Simulation summary

compound	case	functional	remark	result
4H-carborundum	H interstitial defect neighboring a C interstitial, 4H polytype, charge 0, Cs symmetry, atom: the defect's C, with 1 H, 1 C and 2 Si as neighbours	r2SCAN	-	single-atom (Einstein) wavenumber (stiffest axis, with all other atoms held) 1068 cm-1; single-atom (Einstein) wavenumber (middle axis, with all other atoms held) 917 cm-1; single-atom (Einstein) wavenumber (softest axis, with all other atoms held) 898 cm-1
dissociation of adsorbed cyclo[CH(SiH₃)CHCHCHCH] into adsorbed Cp and SiH₃ on Si-terminated PtSi(011) (lattice parameters b < a < c)	-	harmonic transition-state theory on r²SCAN+rVV10//rev-vdW-DF2	the same calculation in rev-vdW-DF2 missed its lab check on barriers	log10 of the forward rate constant in s⁻¹ (200 °C) -4.1; log10 of the forward rate constant in s⁻¹ (300 °C) -1.0; log10 of the forward rate constant in s⁻¹ (400 °C) 1.2; log10 of the backward rate constant in s⁻¹ (300 °C, per site at unit coverages) -3.4; log10 of the reaction probability per collision from the gas (300 °C) 0.0
amorphous InGaZnO_x (In/Ga/Zn molar ratio 1/2/1)	O atom (bonded to 2 Ga and 1 Zn; 2.61 Å from the defect) at interstitial H (charge -1; as a hydroxyl; nearest metals Zn at 2.3 Å, Ga at 2.4 Å, Zn at 2.9 Å, In at 2.9 Å and Ga at 3.0 Å)	HSE06 on r²SCAN geometries	such values missed their lab check; a learned potential made the glass; metals trap two of the electrons, and in HSE06 such forms are almost never as stable as charge +1; includes a lasting rearrangement of the glass	quadrupole coupling C_Q of ¹⁷O 5.35 MHz
ZnO:Ti (P63mc, [Ti] = 1.2×10²¹ cm⁻³, 2.78% of Zn sites)	host at its undoped r2SCAN lattice constants, with an ordered array of neutral impurities	r2SCAN	not checked against measurements	change from spin-orbit coupling in the Fermi level's depth in the band (undoped host with as many electrons in rigid bands) 0.000 eV
the gas-phase dissociative electron attachment e⁻ + PH2Cl → PHCl⁻ + H	-	ωB97M-V//ωB97X-D3(BJ)	not checked against measurements	thermochemical threshold energy at 0 K 1.81 eV
isolated system of one neutral calcium atom and one neutral lanthanum atom	spin treatment: unrestricted, state: lowest found	scalar-relativistic r²SCAN	-	expectation value of S² (1.2 Å apart) 8.76; expectation value of S² (1.3 Å apart) 8.76; expectation value of S² (1.4 Å apart) 8.76; expectation value of S² (1.5 Å apart) 3.76; expectation value of S² (1.6 Å apart) 3.76; expectation value of S² (1.8 Å apart) 3.77
titanium-doped wurtzite GaN (18.8% of the cation sites) with 6.25% compensating cation vacancies	fully relaxed, single Ga₃₆Ti₉N₄₈ SQS	LDA	not checked against measurements	static permittivity perpendicular to c (at fixed strain) 10.89; static permittivity along c (at fixed strain) 12.97
low-density non-crystalline InGaZnO₄ (mass density 5.24 g/cm³)	Zn atom (with a share of the trapped electrons; neighbours O at 1.92, 1.95 and 2.41 Å; nearest metal Ga at 2.57 Å; 1.67 Å from the defect) at an O vacancy (charge 0; the missing O was bonded to 1 In, 2 Ga and 1 Zn; nearest metals Zn at 1.7 Å, Ga at 1.8 Å, Ga at 1.9 Å, In at 2.5 Å and Zn at 3.7 Å)	HSE06 ΔSCF on r²SCAN geometries	not checked against measurements; a learned potential made the glass	core-level Zn 2p binding-energy shift (relative to its element's mean in the defect-free film) 0.05 eV